DFT results

- cyclo[C(C(CH2)2)CH(O)CHC(CH2)CHCH]* → cyclo[C(C(CH2)2)CH(O)CHC(CH)CHCH]* + H* on Ru(0001): harmonic transition-state theory on optB88-vdW//rev-vdW-DF2 (remark: the same calculation in rev-vdW-DF2 missed its lab check on barriers) base-10 logarithm of the forward reaction rate constant in s⁻¹ at 200 °C 2.7, base-10 logarithm of the forward reaction rate constant in s⁻¹ at 300 °C 4.6, base-10 logarithm of the forward reaction rate constant in s⁻¹ at 400 °C 5.9, log10 of the reverse rate coefficient in s⁻¹ per surface site at 300 °C, for unit coverages of the reacting species 8.0
- dissociation of adsorbed Mo(CH3C(O)CC(CH3)O) into Mo* and CH3C(O)CC(CH3)O* on Mo(110): harmonic transition-state theory on optB88-vdW//rev-vdW-DF2 (remark: the same calculation in rev-vdW-DF2 missed its lab check on barriers) base-10 logarithm of the forward reaction rate constant in s⁻¹ at 200 °C 7.1, base-10 logarithm of the forward reaction rate constant in s⁻¹ at 300 °C 8.1, base-10 logarithm of the forward reaction rate constant in s⁻¹ at 400 °C 8.7, log10 of the reverse rate coefficient in s⁻¹ per surface site at 300 °C, for unit coverages of the reacting species 4.9